Q: What does DD-r²SCAN give for Pt_Si in zinc blende SiGe [F-43m] (an ordered alloy, net spin 1 μB at charge +1 and 2 μB at charge 0) (remark: the same atoms are lower as another defect; the spin is unsure; such barriers missed their lab check, and real ones can be far lower)?
A: The Marcus capture barrier (electron capture at charge +1) is 1.27 eV and the Marcus capture barrier (hole capture at charge 0) is 0.14 eV.